Calculated properties

CdTe [P6_422], point defect F(Te)
functional: r2SCAN+rVV10 with HSE06 band edges
transition level ε(0/+) measured from the VBM: 0.92 eV
transition level ε(0/+) measured down from the CBM: 0.00 eV
experiment: CdTe (F-43m): defect level below the conduction band = 13.71 meV (for F, donor, Te site, tentative assignment, photoluminescence)

Ba2P2Se6 [P21/c], Sb on Se's site, site 4e at 0.33 0.52 0.26
functional: HSE06 hybrid DFT
transition level ε(2+/3+) measured from the VBM: 0.31 eV
transition level ε(2+/3+) measured down from the CBM: 2.82 eV
transition level ε(+/2+) measured from the VBM: 0.50 eV
transition level ε(+/2+) measured down from the CBM: 2.63 eV
transition level ε(0/+) measured from the VBM: 0.97 eV
transition level ε(0/+) measured down from the CBM: 2.16 eV

Ca4SrP8 [C2/m], point defect C(P), Wyckoff position 4i (0.45, 0, 0.34)
functional: HSE06 hybrid DFT
transition level ε(+/3+) measured from the VBM: 0.28 eV
transition level ε(+/3+) measured down from the CBM: 1.59 eV
transition level ε(0/+) measured from the VBM: 0.41 eV
transition level ε(0/+) measured down from the CBM: 1.46 eV
transition level ε(-/0) measured from the VBM: 0.70 eV
transition level ε(-/0) measured down from the CBM: 1.17 eV

CaB4O7 [Pmn21], Ge on B's site, site 4b at 0.12 0.67 0.49
functional: HSE06 hybrid DFT
transition level ε(-/+) measured from the VBM: 4.74 eV
transition level ε(-/+) measured down from the CBM: 3.85 eV
transition level ε(3-/-) measured from the VBM: 7.09 eV
transition level ε(3-/-) measured down from the CBM: 1.50 eV

GaS [R-3m], F on S's site
functional: DD-RSH-CAM
remark: further charges may be stable
transition level ε(-/+) measured from the VBM: 1.60 eV
transition level ε(-/+) measured down from the CBM: 1.17 eV

SnMgSb2 [I-42d], point defect Sn(Sb)
functional: r2SCAN+rVV10 with HSE06 band edges
transition level ε(-/0) measured from the VBM: 0.39 eV
transition level ε(-/0) measured down from the CBM: 0.64 eV

ZnAs2 [P43212], Zn vacancy
functional: HSE06 hybrid DFT
remark: further charges may be stable
transition level ε(2-/-) measured from the VBM: 0.68 eV
transition level ε(2-/-) measured down from the CBM: 1.05 eV

w-AlN, N(i)-Ge(Al) pair
functional: r2SCAN meta-GGA
remark: the host may rearrange around Ge_Al–N_i(-4); Ge_Al–N_i(-4) may not be converged
transition level ε(4-/2-) measured from the VBM: 4.80 eV